First-principles data

CaHgO2 in P6_3/mmc was studied in r2SCAN, where its enthalpy of formation equals -1.90 eV/atom.
LiMg2AgC6 in Cm was studied in r2SCAN, where its cell volume per atom equals 15.5 Å³ per atom.
K2AgBSe4 in P-1 was studied in r2SCAN+rVV10, where its enthalpy of formation equals -0.66 eV/atom.
Within r2SCAN, BaCuBS3 in Pnma is found to have an enthalpy of formation of -1.09 eV/atom.